orthorhombic BaAl2Se2S2 in Cccm, #66
functional: HSE
calculated band gap: 4.33 eV

Mn2AlC in P63/mmc
functional: r2SCAN+DMFT at 600 K with a fixed double counting, paramagnetic, with an assumed rate for phonons
resistivity at 600 K by DMFT: 183 μΩ cm

tetragonal Hf3Se2 in I4/mmm, #139
functional: optB86b-vdW
volume: 20.9 Å³/atom

hexagonal AgTaS2 in P63mc, #186
functional: HSE
remark: without spin-orbit coupling
calculated band gap: 0.11 eV

tetragonal Sc2MoGe2 in P4/mbm, #127
functional: r²SCAN
density: 6.11 g/cm³
energy above competing phases: 62 meV/atom
cohesive energy: 4.95 eV/atom
states at Fermi level: 0.35 per eV per atom

scheelite-type YVO4
functional: a fit to the RPA's screening (on r2SCAN's bands)
inverse range of the screening: 1.46 Å⁻¹

Tb3ReB7 in Cmcm
functional: r²SCAN
formation energy: -0.67 eV/atom

tetragonal PrFeGe3 in I4mm, #107
functional: r²SCAN
shear modulus: 51 GPa
Young's modulus: 127 GPa

hexagonal Pd2AsTe in P-6m2, #187
functional: r²SCAN
spin polarisation of the current, negative for the minority spin: 0.00 %
lowest plasma frequency of any direction: 5.65 eV
highest plasma frequency of any direction: 6.23 eV
resistivity times mean free path: 11.0 10⁻¹⁶ Ω m²
resistivity times mean free path, along the best axis: 10.0 10⁻¹⁶ Ω m²
resistivity times mean free path, along the worst axis: 11.6 10⁻¹⁶ Ω m²

rhombohedral RbScO2 in R-3m, #166, temperature: 300
functional: HSE
lattice thermal conductivity in its best direction at 300 K by the Boltzmann equation in HSE06: 9.41 W/(m K)
mean lattice thermal conductivity with one isotope of each element at 300 K by the Boltzmann equation in HSE06: 8.30 W/(m K)
share of the heat-carrying phonons' scattering that is by four-phonon collisions at 300 K by the Boltzmann equation in HSE06: 10.6 %
free path beyond which half of the heat is carried at 300 K by the Boltzmann equation in HSE06: 15.8 nm
lattice thermal conductivity along a at 300 K by the Boltzmann equation in HSE06: 9.41 W/(m K)
lattice thermal conductivity along b at 300 K by the Boltzmann equation in HSE06: 9.41 W/(m K)

tetragonal Ba2CuScO4 in P4/mmm, #123
functional: a thermal average over PBEsol's bands (fitted to HSE06's)
electrons' conductivity mass on HSE06's bands: 1.505 mₑ

tetragonal Pb2GeO4 in P42/mbc, #135
functional: r²SCAN
bulk modulus: 74 GPa

monoclinic Y2WO6 in P2/c, #13
functional: Boltzmann equation in r2SCAN
share of the lattice thermal conductivity that is tunnelling between modes at 300 K by the Boltzmann equation in r2SCAN: 11.27 %
ratio of the lattice thermal conductivity in r2SCAN at 300 K in the best direction to that in the worst: 1.39
lattice thermal conductivity in r2SCAN at 300 K in the worst direction: 4.10 W/(m K)
mean width of the phonons, as a share of their frequency, in r2SCAN at 300 K: 1.9 %
mean lattice thermal conductivity at 300 K by the Boltzmann equation in r2SCAN: 4.73 W/(m K)

rhombohedral Ge2Se3 in R-3m, #166, (0001)-oriented surface
functional: r2SCAN+rVV10
work function: 5.14 eV

orthorhombic La2ZnO4 in Pnma, #62
functional: strained cells' stresses (r2SCAN)
longitudinal modulus, as AMSET was given it: 146 GPa

monoclinic SrCaAg in P21/c, #14
functional: r2SCAN, for the best-conducting or the mean polarisation
energy of the lowest plasmon for the best-conducting or the mean polarisation: 4.32 eV

Na2ZnGeO4 in P2/m
functional: TASK
calculated excess of the least direct gap over the band gap in TASK: 0.11 eV

orthorhombic BaZn2(BO3)2 in P212121, #19
functional: r²SCAN
density: 4.61 g/cm³
energy above competing phases: 5 meV/atom
cohesive energy: 5.56 eV/atom

cubic RhBe in Pm-3m, #221, (210)-oriented surface
functional: r²SCAN
surface energy: 2.54 J/m2

cubic GdRhTe in F-43m, #216, (331)-oriented surface
functional: r²SCAN
remark: may be polar
surface energy: 1.09 J/m2

tetragonal MnSi2O6 in P42/mnm, #136, (100)-oriented surface
functional: r2SCAN+U
surface energy: 1.34 J/m2

tetragonal ordered Mg0.2Cd0.8S in I-4, #82
functional: r2SCAN+rVV10
lattice thermal conductivity in its best direction at 300 K by the Boltzmann equation in r2SCAN: 7.32 W/(m K)

CsRb2BP2 in C2/c
functional: a thermal average over PBEsol's bands (fitted to HSE06's)
electrons' conductivity mass: 0.53 mₑ

orthorhombic Ti4AlN2 in Cmcm, #63
functional: r²SCAN
volume: 12.5 Å³/atom